Computed values

According to ωB97M-V//r2SCAN+rVV10, tetrakis(dimethylamido)hafnium adsorbed on a full inhibitor layer of CF3COOH (bound by CF3COOH + OH* → C2O2F3* + H2O; 4.2 per nm²), less one molecule per cell, on amorphous HfO2 with 6.7 OH per nm² (1.19 nm² cell) (remark: not checked against measurements; one patch of a glass that a learned potential made) has a non-dissociative adsorption energy (negative if bound) of -1.01 eV.